First-principles data

PBEsol gives a kink in the [1$\bar{1}$1]-oriented step on the (110) surface of tantalum (#229) (13-fold coordinated Ta site (neighbors within 3.41 Å) on vicinal (17 14 $\bar{5}$) with 9.6 Å wide terraces and a kink–kink distance of 12.3 Å, no reconstruction) an outward displacement from the bulk site (normal to the vicinal surface) of 0.14 Å, a mean change in its bond lengths from the bulk of 0.0 % and a centre of its occupied d states (relative to the Fermi level) of -1.77 eV. optB86b-vdW gives a 5-layer stack of H-MoTe2 in AbA BcB CaC BcB AbA stacking (sites labeled bottom to top, uppercase for anions and lowercase for cations) (remark: not checked against measurements; sensitive to the choice of valence shells) an interlayer binding energy (per interface) of 24.94 meV/Å². r2SCAN+rVV10 gives the reaction In-O + H2 → In-H + H-O of one molecule with one In-O bond in amorphous In2O3 (at one 2.24 Å bond picked as typical, with the attacked In bonded to 6 O, and the leaving O to 4 In at angles of 97°, 99° and 111° to the bond, in the product) (remark: a learned potential made the glass; other bonds change too; reducing the cations instead may be far more favourable) a distance from the attacked In to the leaving O of 3.30 Å, a distance from the attacked In to the molecule's attacking H of 1.83 Å, a distance from the molecule's attacking H to the transferred H of 3.03 Å and a distance from the leaving O to the transferred H of 0.99 Å. optB88-vdW//rev-vdW-DF2 gives the dissociation of adsorbed Al(CH$_{3}$)$_{3}$ into adsorbed Al(CH$_{3}$)$_{2}$ and CH$_{3}$ on mixed Al/Co-terminated CoAl(110) precovered with 14.3 aluminum atoms per nm² (slab cell with a surface area of 0.91 nm²) (remark: the same calculation in rev-vdW-DF2 missed its lab check on clean surfaces' barriers; an adsorbed state may be short-lived; no saddle, as the path falls straight to the products; DFT didn't follow the whole path; the top lies below the separated reactants or products) an energy of the proposed path's top above the separately adsorbed products of 0.25 eV. HSE06 ΔSCF on r2SCAN+rVV10 geometries gives an F atom (in a molecule with no bond to the surface; bonded to Cl; accepting an H bond from O; one of 2 alike) of intact adsorbed ClF3 on Si(100)-(2×1), with one OH and one H on each dimer, and every OH on the same side of the row (coverage 0.85 per nm²) (remark: not checked against measurements; the surface is metastable, as it has a lower form; at best metastable, as a reacted form is lower; less sure, as electrons probably drifted into a level that the hole pulls down) a core-level F 1s binding-energy shift (relative to F bonded to Cl in gaseous ClF3, F-Cl 1.71 Å) of -3.54 eV. LAK on r2SCAN geometries gives an O atom (bonded to 2 In and 1 Zn; 3.85 Å from the defect) at an O vacancy holding one H (charge -1; as H on metal; the missing O was bonded to 3 In and 1 Zn; nearest metals Zn at 1.7 Å, In at 1.9 Å, In at 2.7 Å, Zn at 3.1 Å and In at 3.2 Å) in amorphous In-Ga-Zn-O (In:Ga:Zn = 5:1:6) (remark: such values missed their lab check; a learned potential made the glass; metals trap two of the electrons, and in HSE06 such forms are almost never as stable as charge +1) a quadrupole coupling C_Q of ¹⁷O of 4.25 MHz. harmonic transition-state theory on RPBE//rev-vdW-DF2 predicts that the reaction CuCl* → Cu* + Cl* on Al-terminated θ-CuAl2(001) precovered with 5.5 Cu per nm² (1.46 nm² cell) (remark: the surface itself rearranges; an adsorbed state may be short-lived; the layer has a lower arrangement that the search missed; the layer rearranges into a lower form than its reference; a lower path, on which other bonds change too, may exist) has a log10 of the backward rate constant in s⁻¹ (300 °C, per site at unit coverages) of 7.4. LAK with a full core hole on r2SCAN geometries gives a hydroxyl's O at interstitial H (charge +1) in amorphous InGaZnO$_{4}$ (remark: such values missed their lab check; a learned potential made the glass; some sites aren't minima in HSE06; some sites include a lasting rearrangement of the glass) a shift of the centroid of the O K-edge absorption (relative to the same atom without the defect, mean over the 4 sites where it's bonded to 2 In) of 0.96 eV, a shift of the centroid of the O K-edge absorption (relative to the same atom without the defect, mean over the 7 sites where it's bonded to 2 In and 1 Ga) of 0.96 eV and a shift of the centroid of the O K-edge absorption (relative to the same atom without the defect, mean over the 9 sites where it's bonded to 1 In and 1 Ga) of 1.02 eV. r²SCAN gives a tellurium-on-arsenic substitution (Te$_{As}$) in CuAu-type In$_{0.5}$Ga$_{0.5}$As (In and Ga in alternate (001) planes (the real alloy is mostly random), charge +1, atom: In with 3 As at 2.60 to 2.61 Å and 1 Te at 2.85 Å, 2.9 Å from the defect) a Bader charge of In (ground state) of 0.70 e and a change in the Bader charge of In (from the perfect crystal) of -0.01 e. RPBE on r2SCAN geometries gives Re migration by the interstitial mechanism in TaN (P-6m2) (remark: not checked against measurements) a migration barrier (within the (001) plane) of 1.10 eV, a migration barrier (in all three dimensions) of 2.82 eV and a solution energy at the highest saddle (against bulk Re) of 14.18 eV. PW6B95-D3(BJ)//ωB97X-D3(BJ) predicts that the gas-phase ligand exchange ReF6 + Al(CH3)2Cl → ReClF5 + Al(CH3)2F (remark: not checked against measurements; strong spin-orbit coupling is left out) has a reaction enthalpy at 298 K of -19.7 kJ/mol. r2SCAN+rVV10 on rescaled r2SCAN geometries gives B bound to a monovacancy in gold (#225) (B coordination: 5 Au, incl. E$_{f}$(vacancy), B source: B$_{2}$H$_{6}$, H$_{2}$ released) (remark: not checked against measurements) a solution energy (without zero-point energy) of 2.33 eV and a solution energy (with zero-point energy from r2SCAN) of 1.98 eV.